Within r2SCAN+rVV10 with HSE06 band edges, a Te monovacancy in rhombohedral ordered Sn0.5Ge0.5Te (space group R3m, No. 160) (site 3a at 0 0 0.78) (remark: further charges may be stable) is found to have an ε(1+/0) − Ev of 0.05 eV and an Ec − ε(1+/0) of 0.23 eV.
Within r2SCAN+rVV10 with HSE06 band edges, Te vacancy in wurtzite ZnTe (space group P63mc) (remark: further charges may be stable) is found to have an ε(2+/0) − Ev of 0.76 eV, an Ec − ε(2+/0) of 1.58 eV, an ε(0/2−) − Ev of 1.46 eV and an Ec − ε(0/2−) of 0.88 eV.
Within r2SCAN with HSE06 band edges, Bi on W's site in Bi2W2O9 (space group Pbcn) is found to have an ε(0/1−) − Ev of 0.70 eV and an Ec − ε(0/1−) of 2.87 eV.
Within r2SCAN with HSE06 band edges, interstitial H in orthorhombic InSiP3 (space group Pnma, No. 62) is found to have an ε(1+/1−) − Ev of 0.32 eV and an Ec − ε(1+/1−) of 0.19 eV.
Mg on V's site in brannerite-type MgV2O6 (space group C2/m) was studied in hybrid DFT (HSE06), where its ε(3+/2+) − Ev equals 0.31 eV, its Ec − ε(3+/2+) equals 3.85 eV, its ε(0/1−) − Ev equals 2.64 eV, its Ec − ε(0/1−) equals 1.52 eV, its ε(1−/2−) − Ev equals 2.83 eV and its Ec − ε(1−/2−) equals 1.32 eV.
Within hybrid DFT (HSE06), Ni on the Cu site in orthorhombic ErCuS2 (space group Pnma, No. 62) (remark: 4f levels left out) is found to have an ε(1+/0) − Ev of 0.49 eV, an Ec − ε(1+/0) of 2.17 eV, an ε(0/1−) − Ev of 2.10 eV and an Ec − ε(0/1−) of 0.56 eV.
Within r2SCAN with HSE06 band edges, P on Cr's site in RbBiCr4O14 (space group P21/c) (site 4e at 0.23 0.05 0.63) is found to have an ε(0/1−) − Ev of 1.31 eV and an Ec − ε(0/1−) of 2.11 eV.
Al on the Mg site in monoclinic Mg2TaN3 (space group C2/m, No. 12) (site 2d at 0 0.5 0.5) was studied in r2SCAN with HSE06 band edges, where its ε(1+/0) − Ev equals 2.13 eV and its Ec − ε(1+/0) equals 0.00 eV.
B on Si's site next to F on O's site in α-quartz SiO2 (space group P3221) was studied in DFT (r2SCAN) (remark: B_Si–F_O(-2) has rearranged away from the named sites), where its ε(0/2−) − Ev equals 6.38 eV.
Al on Zn's site in ZnGeAsP (space group Cc) was studied in r2SCAN with HSE06 band edges, where its ε(1+/0) − Ev equals 1.59 eV and its Ec − ε(1+/0) equals 0.02 eV.
Sn on Be's site in BeSnP2 (space group I-42d) was studied in hybrid DFT (HSE06) (remark: further charges may be stable), where its ε(2+/1+) − Ev equals 1.50 eV, its Ec − ε(2+/1+) equals 0.14 eV, its ε(1+/0) − Ev equals 1.61 eV and its Ec − ε(1+/0) equals 0.04 eV.
Within hybrid DFT (HSE06), S on the O site in orthorhombic Au2(SeO3)2(SeO4) (space group Cmc2_1, No. 36) (site 8b at 0.08 0.04 0.18) is found to have an ε(1+/0) − Ev of 0.63 eV and an Ec − ε(1+/0) of 2.04 eV.